DFT results

- Mo6GaAs [Pm-3, #200], +2% biaxial strain in the (001) plane: PET-MAD-S 1.6 (machine-learned potential) strain energy Es 15.57 meV per atom, average in-plane stress (tensile positive) 8.523 GPa
- rock-salt LuS, -2% biaxial strain in the (110) plane: PBE+D3(BJ) strain energy Es 9.056 meV per atom, average in-plane stress (tensile positive) -4.210 GPa